trigonal Ta6CN2 (P-31m)
functional: DFT (r2SCAN)
D_calc: 15.46 g/cm^3
decomposition energy (negative if stable): 13 meV per atom
crystal binding energy relative to isolated atoms: 8.12 eV/atom
density of states at the Fermi level: 0.30 per eV per atom